Calculated properties

amorphous SiO2 with 4.1 OH/nm², tetrakis(dimethylamido)hafnium adsorbed on a full inhibitor layer of butanoic acid (bound by nPrCOOH + OH* → C4H7O2* + H2O; 3.4 per nm²), 1.45 nm² cell, gas at 10 Pa | transition-state theory on rev-vdW-DF2//r2SCAN+rVV10 (remark: not checked against measurements; one patch of a glass that a learned potential made; the slab has a lower form; with estimated vibrations) | common logarithm of the fraction of sites occupied by the intact molecule at equilibrium at 250 °C, disregarding reactions: -8.9
pristine W(110), Mo(C6H6)2 adsorbed on a full inhibitor layer of butanethiol (bound by BuSH → C4H9* + S* + ½ H2; 2.7 per nm²), 1.48 nm² cell, gas at 10 Pa | transition-state theory on r2SCAN+rVV10 (remark: not checked against measurements; a structure isn't fully relaxed; with estimated vibrations) | common logarithm of the fraction of sites occupied by the intact molecule at equilibrium at 250 °C, disregarding reactions: -5.7
bare Ru(0001), tricarbonyl(2,3-dimethylbutadiene)ruthenium adsorbed on a full inhibitor layer of ethanol (bound by EtOH → C2H5O* + ½ H2; 5.7 per nm²), less one molecule per cell,, 1.57 nm² cell, gas at 10 Pa | transition-state theory on r2SCAN+rVV10 (remark: not checked against measurements; it binds more strongly between the inhibitors; with estimated vibrations) | common logarithm of the fraction of sites occupied by the intact molecule at equilibrium at 250 °C, disregarding reactions: -11.1
amorphous Si3N4 with 4.3 NH2 and 4.3 NH per nm², (1,3-cyclohexadiene)(p-cymene)ruthenium adsorbed on a full inhibitor layer of acetic acid (bound by AcOH + NH2* → C2H3O2* + NH3; 4.3 per nm²), less one molecule per cell,, 1.16 nm² cell, gas at 10 Pa | transition-state theory on optB88-vdW//r2SCAN+rVV10 (remark: not checked against measurements; one patch of a glass that a learned potential made; the slab has a lower form; with estimated vibrations) | common logarithm of the fraction of sites occupied by the intact molecule at equilibrium at 250 °C, disregarding reactions: -3.1